Computed values

Q: What does harmonic transition-state theory on RPBE//rev-vdW-DF2 give for the surface reaction CH3OH(ads) → CH3(ads) + OH(ads) on N(CH3)2-covered Mo(321) (3.6 N(CH3)2 per nm²) (lateral cell area: 1.11 nm²)?
A: The common logarithm of the rate constant of the back reaction in s⁻¹ per site, at 300 °C and unit coverages is -11.5 and the log10 of the probability of reaction per impinging gas molecule at 300 °C, provided the layer does not block it is -17.2.

Task: estimate the harmonic transition-state theory on rev-vdW-DF2 result for the formation of COOH* and H* from HCOOH* on the Ru(10-15) slab with EtCp preadsorbed at a surface density of 1.8 nm⁻² (lateral cell area: 1.69 nm²) (remark: this method missed its lab check on clean surfaces' barriers; the saddle is mainly another motion than the bond's breaking).
Answer: common logarithm of the rate constant of the back reaction in s⁻¹ per site, at 300 °C and unit coverages 5.1

Task: estimate the harmonic transition-state theory on RPBE//rev-vdW-DF2 result for the reaction TiCpCl3* + Si* → TiCpCl2* + SiCl* on Si/Ti-terminated Ti5Si3(0001) (remark: the program warned about an electronic state; an adsorbate's ring lies on the surface, and has nearly left its metal).
Answer: common logarithm of the rate constant of the back reaction in s⁻¹ per site, at 300 °C and unit coverages -8.2

Task: estimate the harmonic transition-state theory on r2SCAN+rVV10//rev-vdW-DF2 result for the reaction H2* → 2 H* on Cl-precovered (11.4 nm⁻²), Al-terminated Al3Ti(110) (lateral cell area: 1.4 nm²) (remark: the same calculation in rev-vdW-DF2 missed its lab check on clean surfaces' barriers; the surface itself rearranges; the layer rearranges into a lower form than its reference; an adsorbed state may be short-lived; the layer has a lower arrangement that the search missed; the barrier may be far too high, as the path may not begin at the reactant's lowest pose; may include a further rebuilding of the surface; a lower path may have been missed; DFT didn't follow the whole path).
Answer: common logarithm of the rate constant of the back reaction in s⁻¹ per site, at 300 °C and unit coverages 2.7

Q: What does harmonic transition-state theory on r2SCAN+rVV10//rev-vdW-DF2 give for Ir–ring bond cleavage in adsorbed Ir(cyclo[C(CH2)CHCHCHCH]) on Ir(100), giving Ir* and cyclo[C(CH2)CHCHCHCH]* (remark: the same calculation in rev-vdW-DF2 missed its lab check on barriers)?
A: The common logarithm of the rate constant of the back reaction in s⁻¹ per site, at 300 °C and unit coverages is 0.6.

Q: What does harmonic transition-state theory on optB88-vdW//rev-vdW-DF2 give for Si3H8(ads) → SiH3SiH2(ads) + SiH3(ads) on NiSi2(111) (Si termination, Cl precoverage 8.7 nm⁻²) (lateral cell area: 1.15 nm²) (remark: the same calculation in rev-vdW-DF2 missed its lab check on clean surfaces' barriers; the surface itself rearranges; the layer rearranges into a higher form than its reference, and a lower one may exist; an adsorbed state may be short-lived; no saddle, and the path may rise further)?
A: The common logarithm of the rate constant of the back reaction in s⁻¹ per site, at 300 °C and unit coverages is 4.9.

Task: estimate the harmonic transition-state theory on rev-vdW-DF2 result for the reaction SiCl4* → SiCl3* + Cl* on Si-terminated tetragonal WSi2(112) precovered with 4.8 Cl per nm² (1.24 nm² cell) (remark: this method missed its lab check on clean surfaces' barriers; the surface itself rearranges; the layer rearranges into a higher form than its reference, and a lower one may exist; the barrier may be too high, as the path starts above the reactants' lowest state).
Answer: common logarithm of the rate constant of the back reaction in s⁻¹ per site, at 300 °C and unit coverages -2.8

Q: What does harmonic transition-state theory on rev-vdW-DF2 give for the elementary step MoCl5* → MoCl4* + Cl* on the Si-terminated (110) surface of Mo3Si at a preadsorbed Si coverage of 8.9 nm⁻² (lateral cell area: 1.35 nm²) (remark: this method missed its lab check on clean surfaces' barriers; further bonds break past the saddle)?
A: The common logarithm of the rate constant of the back reaction in s⁻¹ per site, at 300 °C and unit coverages is 4.9 and the log10 of the reactive sticking coefficient at 300 °C is 0.0.

Task: estimate the harmonic transition-state theory on rev-vdW-DF2 result for the elementary step SiH2I2* → SiH2I* + I* over Ni/Si-terminated NiSi(111) with 7.8 Ni adatoms per nm² (lateral cell area: 1.16 nm²) (remark: this method missed its lab check on clean surfaces' barriers; a bond is so stretched that an adsorbate may be little more than its pieces; the path may rise further; only an estimate, as no saddle converged; further bonds break past the saddle).
Answer: common logarithm of the rate constant of the back reaction in s⁻¹ per site, at 300 °C and unit coverages 8.8

Q: What does harmonic transition-state theory on r2SCAN+rVV10//rev-vdW-DF2 give for the reaction Si3H8* → SiH3SiHSiH3* + H* on Si-terminated tetragonal MoSi2(112) precovered with 6.5 Br per nm² (1.24 nm² cell) (remark: the same calculation in rev-vdW-DF2 missed its lab check on clean surfaces' barriers; the surface itself rearranges; the layer rearranges into a higher form than its reference, and a lower one may exist; the layer has a lower arrangement that the search missed)?
A: The common logarithm of the rate constant of the back reaction in s⁻¹ per site, at 300 °C and unit coverages is 1.8.

Task: estimate the harmonic transition-state theory on rev-vdW-DF2 result for the splitting of surface-bound SiH3Cl into surface-bound SiH3 and Cl on the Co/Si-terminated (100) face of CoSi already carrying 3.4 CH2CHCH2 adsorbates per square nanometer (lateral cell area: 1.17 nm²) (remark: this method missed its lab check on clean surfaces' barriers; the layer rearranges into a higher form than its reference, and a lower one may exist).
Answer: common logarithm of the rate constant of the back reaction in s⁻¹ per site, at 300 °C and unit coverages 3.9 and log10 of the probability of reaction per impinging gas molecule at 300 °C, provided the layer does not block it -2.6

Q: What does harmonic transition-state theory on RPBE//rev-vdW-DF2 give for the reaction Cu(P(CH3)3)(Cp)* → Cu(Cp)* + P(CH3)3* on Al/Cu-terminated θ-CuAl2(101)?
A: The common logarithm of the rate constant of the back reaction in s⁻¹ per site, at 300 °C and unit coverages is 3.4 and the log10 of the reactive sticking coefficient at 300 °C is -7.4.

Q: What does harmonic transition-state theory on r2SCAN+rVV10//rev-vdW-DF2 give for the loss of one H atom from adsorbed CHCHCHCHC to the Al/Ru-terminated RuAl(110) surface, leaving CCHCHCHC* and H* (remark: the same calculation in rev-vdW-DF2 missed its lab check on barriers; the slab's lower magnetic state isn't used)?
A: The common logarithm of the rate constant of the back reaction in s⁻¹ per site, at 300 °C and unit coverages is 6.3.

Q: What does harmonic transition-state theory on RPBE//rev-vdW-DF2 give for iodine transfer from SiClI* to the Sc/Si-terminated ScSi(010) surface (c < a < b axis convention) to give SiCl* and I* (remark: a bond is so stretched that an adsorbate may be little more than its pieces)?
A: The common logarithm of the rate constant of the back reaction in s⁻¹ per site, at 300 °C and unit coverages is -1.2.

Q: What does harmonic transition-state theory on optB88-vdW//rev-vdW-DF2 give for the reaction Rh(cyclo[CH2CHCHCHCHCH])* → Rh* + cyclo[CH2CHCHCHCHCH]* on Rh(100) (remark: the same calculation in rev-vdW-DF2 missed its lab check on barriers)?
A: The common logarithm of the rate constant of the back reaction in s⁻¹ per site, at 300 °C and unit coverages is 8.4.

Task: estimate the harmonic transition-state theory on optB88-vdW//rev-vdW-DF2 result for the surface reaction of adsorbed NH3 with adsorbed F, giving adsorbed NH2 and HF, on the Al-terminated (110) face of D0₂₃-type ZrAl3 (remark: the same calculation in rev-vdW-DF2 missed its lab check on barriers).
Answer: common logarithm of the rate constant of the back reaction in s⁻¹ per site, at 300 °C and unit coverages 7.4

Q: What does harmonic transition-state theory on RPBE//rev-vdW-DF2 give for the reaction SiCl4* → SiCl3* + Cl* on Si-terminated PtSi(011) (axes b < a < c) precovered with 5.1 Cl per nm² (lateral cell area: 1.58 nm²) (remark: the surface itself rearranges; the layer rearranges into a higher form than its reference, and a lower one may exist; the barrier may be too high, as the path starts above the reactants' lowest state)?
A: The common logarithm of the rate constant of the back reaction in s⁻¹ per site, at 300 °C and unit coverages is 6.7.

Q: What does harmonic transition-state theory on RPBE//rev-vdW-DF2 give for the reaction MoCl5* + SiH3* → MoCl4* + SiH3Cl* on Si-terminated Mo5Si3(110) (remark: a bond is so stretched that an adsorbate may be little more than its pieces; a much lower path may exist; only an estimate, as no saddle converged; further bonds break past the saddle)?
A: The common logarithm of the rate constant of the back reaction in s⁻¹ per site, at 300 °C and unit coverages is -12.2.

Task: estimate the harmonic transition-state theory on r2SCAN+rVV10//rev-vdW-DF2 result for the reaction Ni(EtCp)* + H* → Ni* + EtCpH* on Al-terminated Ni2Al3(10-11) (EtCpH: 1-ethylcyclopentadiene) (remark: the same calculation in rev-vdW-DF2 missed its lab check on barriers; the surface itself rearranges; the saddle is only one stage's, and another may be higher; a lower minimum than the products' lies just after the saddle; DFT didn't follow the whole path).
Answer: common logarithm of the rate constant of the back reaction in s⁻¹ per site, at 300 °C and unit coverages -1.5

Task: estimate the harmonic transition-state theory on RPBE//rev-vdW-DF2 result for the reaction SiH2Cl2* → SiHCl2* + H* on Si-terminated TaSi2(10-12) precovered with 7.9 Br per nm² (1.53 nm² cell) (remark: the surface itself rearranges; the layer rearranges into a higher form than its reference, and a lower one may exist; the layer has a lower arrangement that the search missed; may include a further rebuilding of the surface; the barrier may be far too high, as the top wasn't joined to the reactant; no saddle, as the path falls straight to the products).
Answer: common logarithm of the rate constant of the back reaction in s⁻¹ per site, at 300 °C and unit coverages 1.8

Task: estimate the harmonic transition-state theory on r2SCAN+rVV10//rev-vdW-DF2 result for the reaction Al(CH3)3* → Al(CH3)2* + CH3* on Al/Ni-terminated NiAl(110) precovered with 2.4 dmap per nm² (1.64 nm² cell, dmap: 1-dimethylamino-2-propoxide) (remark: the same calculation in rev-vdW-DF2 missed its lab check on clean surfaces' barriers; the layer rearranges into a higher form than its reference, and a lower one may exist; the layer rearranges into a lower form than its reference; the layer has a lower arrangement that the search missed; the saddle has no imaginary mode on a rigid slab).
Answer: common logarithm of the rate constant of the back reaction in s⁻¹ per site, at 300 °C and unit coverages 6.2

Task: estimate the harmonic transition-state theory on rev-vdW-DF2 result for the elementary step Al(CH3)2Cl* → Al(CH3)2* + Cl* over Al/Co-terminated CoAl(110) with 14.3 Al adatoms per nm² (lateral cell area: 0.91 nm²) (remark: this method missed its lab check on clean surfaces' barriers; an adsorbed state may be short-lived; further bonds break past the saddle).
Answer: common logarithm of the rate constant of the back reaction in s⁻¹ per site, at 300 °C and unit coverages 11.3

Task: estimate the harmonic transition-state theory on RPBE//rev-vdW-DF2 result for the reaction RuCl* → Ru* + Cl* on Ru/Si-terminated CsCl-type RuSi(110) precovered with 14.4 Si per nm² (0.97 nm² cell) (remark: the surface itself rearranges).
Answer: common logarithm of the rate constant of the back reaction in s⁻¹ per site, at 300 °C and unit coverages 8.9

Q: What does harmonic transition-state theory on RPBE//rev-vdW-DF2 give for SiBrI3* → SiI3* + Br* on Si-terminated HfSi(210) (b < c < a) (remark: an adsorbate has partly split; it probably has a faster way to split; a reactant or product has no intact minimum)?
A: The common logarithm of the rate constant of the back reaction in s⁻¹ per site, at 300 °C and unit coverages is 3.4.

Task: estimate the harmonic transition-state theory on RPBE//rev-vdW-DF2 result for iodine loss from adsorbed SiFI3 (SiFI3* → SiFI2* + I*) on the Si/Ti-terminated C54-TiSi2(131) slab with bulk axes a < b < c (remark: it probably has a faster way to split; no saddle, as the path falls straight to the products).
Answer: common logarithm of the rate constant of the back reaction in s⁻¹ per site, at 300 °C and unit coverages -0.2 and log10 of the reactive sticking coefficient at 300 °C 0.0

Task: estimate the harmonic transition-state theory on optB88-vdW//rev-vdW-DF2 result for the reaction TaH3Cp2* → TaH3(Cp)* + (Cp)* on N-terminated ε-TaN(10-11) (remark: the same calculation in rev-vdW-DF2 missed its lab check on barriers; it probably has a faster way to split).
Answer: common logarithm of the rate constant of the back reaction in s⁻¹ per site, at 300 °C and unit coverages -7.3 and log10 of the reactive sticking coefficient at 300 °C 0.0